DFT results

* BCl$_3$ at T = 120 °C: B3LYP-D3(BJ) energies with OrbMol vibrations in transition-state theory log₁₀ of the oxide selectivity S$_{oxide}$ -4.71
* SiMe2(NMe2)2, 280 °C: B3LYP-D3(BJ) energies with OrbMol vibrations in transition-state theory log₁₀ of the oxide selectivity S$_{oxide}$ 8.78
* B(C(F)F)Cl$_2$ molecule at a temperature of 150 °C: B3LYP-D3(BJ) energies with OrbMol vibrations in transition-state theory log₁₀ of the oxide selectivity S$_{oxide}$ -4.91
* B(iPr)(SMe)2, 250 °C: B3LYP-D3(BJ) energies with OrbMol vibrations in transition-state theory log₁₀ of the oxide selectivity S$_{oxide}$ 0.04
* (Me2N)2GeMe2 precursor at a temperature of 150 °C: B3LYP-D3(BJ) energies with OrbMol vibrations in transition-state theory log₁₀ of the oxide selectivity S$_{oxide}$ 12.7
* Si(SCH3)4 at 450 °C: B3LYP-D3(BJ) energies with OrbMol vibrations in transition-state theory log₁₀ of the oxide selectivity S$_{oxide}$ -1.05
* B(CH3)(CF3)Cl (T = 100 °C): B3LYP-D3(BJ) energies with OrbMol vibrations in transition-state theory log₁₀ of the oxide selectivity S$_{oxide}$ -4.56